4H-SiC (space group P63mc), vanadium replacing C, 4H phase, k site of the C sublattice, charge state 0, spin moment 3 μ_B, V relaxed off-center as in a vacancy–interstitial complex by HSE06 hybrid DFT (remark: from a small supercell, whose images affect the defect strongly) => on-site force constant of V (softest direction) 16.7 eV/Å², on-site force constant of V (intermediate direction) 30.9 eV/Å², on-site force constant of V (stiffest direction) 30.9 eV/Å²